DFT-PBEsol predicts that FeNb5 in No. 123 (+1.6% biaxial strain in the (001) plane, other dimensions held) (remark: without LO-TO splitting) has a highest phonon wavenumber at q = 0 (without LO–TO splitting) of 231 1/cm.
DFT-r2SCAN gives Be4SeO3 in No. 215 a static dielectric constant ε_0 of 12.4.
HSE06+D3 gives AuAsS2 in No. 6 a theoretical density of 5.620 g/cm3, a mean nearest-neighbour (NN) spacing of 2.211 angstrom, a unit cell dimension a of 5.492 angstrom, a b of 3.369 angstrom, a c-axis lattice parameter of 5.714 angstrom and a conventional-cell β of 110.1 degrees.
LDA (VWN) gives BiSnO2Cl in No. 107 a m_e* of 0.29 m_e.
HSE06+D3(BJ) gives 2H-NbSe2 in No. 194 a calculated band gap of 0.00 eV. In experiments on NbSe2 (P63/mmc), the band gap is 0 eV (a metal, no gap).
DFT-PBEsol gives TaAlO4 in No. 13 a lowest optical-branch frequency at the BZ center (negative for an imaginary mode) of 119.8 1/cm, an average high-frequency dielectric constant of 4.616 and an orientationally averaged refractive index in the long-wavelength limit of 2.149.
rMS-RPBEl gives FeRuBaS6 in No. 187 a mean atomic volume of 23.4 Å³/atom.
DFT-PBEsol gives AlNi2W in No. 194 a mean atomic volume of 12.7 Å³/atom.
SevenNet-0 (machine-learned potential) gives AlRbS2 in No. 40 a mean atomic volume of 33.4 Å³/atom.
optPBE-vdW gives Ge3Si5 in R3m (-1.6% uniaxial strain along [0001]) a mean atomic volume of 21.5 Å³/atom.
DFT-r2SCAN gives Sn3S2Se2Te2 in No. 156 an electronic density of states near the Fermi level (within about 0.2 eV) of 0.214 states/eV per atom.
DFT-PBEsol gives LaCsO2 in No. 160 a lowest optical-branch frequency at the BZ center (negative for an imaginary mode) of 43.53 1/cm, an average high-frequency dielectric constant of 4.234, a κ_l,avg (300 K) of 3.844 W/(m K), a phonon thermal conductivity κ_ph in the plane normal to c at 300 K of 4.529 W/(m K), a κ_L along the c axis at 300 K of 2.474 W/(m K) and an average κ_L at 300 K (isotopically pure) of 3.844 W/(m K).